{"formula": "Pd7Y3", "sg": "C2/m", "xc": "r²SCAN", "elastic constant (C44) [GPa]": 54.3, "elastic constant (C55) [GPa]": 37.9, "elastic constant (C66) [GPa]": 60.5, "elastic constant (C15) [GPa]": 12.0, "elastic constant (C25) [GPa]": 12.2, "elastic constant (C35) [GPa]": -12.3}
{"formula": "PuBa2TlO6", "sg": "C2/m", "xc": "r²SCAN shifted to the HSE06 gap", "computed onset above band gap [eV]": 0.22, "onset of direct absorption at 10 per μm [eV]": 2.50, "direct absorption at 589 nm [per μm]": 0.00, "efficiency of an ideal solar cell 0.5 μm thick by direct absorption [%]": 14.9}
{"formula": "In3Ag12Mg", "sg": "P4/mmm", "xc": "r²SCAN", "states at the Fermi level per eV per atom of its element (Ag 4d)": 0.044, "states at the Fermi level per eV per atom of its element (In 5s)": 0.10, "states at the Fermi level per eV per atom of its element (In 5p)": 0.58}
{"formula": "ZnAgCa2", "sg": "Amm2", "xc": "r²SCAN", "unscreened plasma energy of free electrons [eV]": 4.76, "least unscreened plasma energy over polarisations [eV]": 3.96, "lowest plasmon [eV]": 4.03, "width of clear window above plasmon [eV]": 0.00, "plasmonic quality −ε1/ε2 at 633 nm": 1.2, "sunlight absorbed by an opaque piece [%]": 25}